gaseous Ru(PF3)2, name: bis(trifluorophosphine)ruthenium
functional: PBE0-D3(BJ)//ωB97X-D3(BJ)
remark: a ground state's spin is unsure
ΔE_elec(singlet − triplet): 0.02 eV

gaseous NiCl2(AsH3), name: (arsine)dichloronickel
functional: ωB97M-V//ωB97X-D3(BJ)
remark: the singlet is spin-contaminated, so the true gap may differ much
ΔE_elec(singlet − triplet): 0.43 eV

gaseous IrF, name: iridium monofluoride
functional: PBE0-D3(BJ)//ωB97X-D3(BJ)
remark: the singlet is spin-contaminated, so the true gap is probably about twice this
ΔE_elec(singlet − triplet): 0.31 eV

gaseous RhCp(NH3), name: ammine(cyclopentadienyl)rhodium
functional: PBE0-D3(BJ)//ωB97X-D3(BJ)
remark: the singlet is spin-contaminated, so the true gap is probably about twice this
ΔE_elec(singlet − triplet): 0.26 eV

gaseous Ti(OtBu)⁺, triplet, rearranged, cation of: (tert-butoxo)titanium
functional: ωB97M-V//ωB97X-D3(BJ)
remark: the singlet is spin-contaminated, so the true gap is probably about twice this
ΔE_elec(singlet − triplet): 0.33 eV

gaseous NiF(acac), name: (acetylacetonato)fluoronickel
functional: ωB97M-V//ωB97X-D3(BJ)
remark: the singlet is spin-contaminated, so the true gap may differ much
ΔE_elec(singlet − triplet): 0.42 eV

gaseous MoCl4(NH2)⁻, triplet, anion of: amidotetrachloromolybdenum
functional: r2SCAN-D4//ωB97X-D3(BJ)
remark: the singlet is spin-contaminated, so the true gap is probably about twice this
ΔE_elec(singlet − triplet): 0.39 eV

gaseous RhCl(NH2)⁺, triplet, cation of: amidochlororhodium
functional: PBE0-D3(BJ)//ωB97X-D3(BJ)
remark: the singlet is spin-contaminated, so the true gap is probably about twice this
ΔE_elec(singlet − triplet): 0.09 eV

gaseous NbO⁻, triplet, anion of: niobium monoxide
functional: r2SCAN-D4//ωB97X-D3(BJ)
remark: the singlet is spin-contaminated, so the true gap is probably about twice this
ΔE_elec(singlet − triplet): 0.12 eV

gaseous VO(NH2), name: amidooxovanadium
functional: r2SCAN-D4//ωB97X-D3(BJ)
remark: the singlet is spin-contaminated, so the true gap is probably about twice this
ΔE_elec(singlet − triplet): 0.24 eV

gaseous RhO3⁺, triplet, cation of: rhodium trioxide
functional: B2GP-PLYP-D3(BJ)//ωB97X-D3(BJ)
remark: the singlet is spin-contaminated, so the true gap may differ much; a ground state's spin is unsure
ΔE_elec(singlet − triplet): 0.11 eV

gaseous TaOI2⁻, triplet, anion of: diiodooxotantalum
functional: r2SCAN-D4//ωB97X-D3(BJ)
remark: the singlet is spin-contaminated, so the true gap may differ much; a ground state's spin is unsure
ΔE_elec(singlet − triplet): 0.05 eV

gaseous IrOF4⁻, triplet, anion of: tetrafluorooxoiridium
functional: r2SCAN-D4//ωB97X-D3(BJ)
remark: the singlet is spin-contaminated, so the true gap is probably about twice this
ΔE_elec(singlet − triplet): 0.28 eV

gaseous Zn(NEtMe)⁺, triplet, cation of: (ethylmethylamido)zinc
functional: PBE0-D3(BJ)//ωB97X-D3(BJ)
remark: the singlet is spin-contaminated, so the true gap is probably about twice this; the ion is at best metastable
ΔE_elec(singlet − triplet): 0.11 eV

gaseous IO⁺, triplet, cation of: iodine monoxide
functional: r2SCAN-D4//ωB97X-D3(BJ)
remark: the singlet is spin-contaminated, so the true gap is probably about twice this
ΔE_elec(singlet − triplet): 0.36 eV

gaseous RhO(OH)2⁺, triplet, cation of: dihydroxooxorhodium
functional: PBE0-D3(BJ)//ωB97X-D3(BJ)
remark: the singlet is spin-contaminated, so the true gap is probably about twice this; a ground state's spin is unsure
ΔE_elec(singlet − triplet): 0.04 eV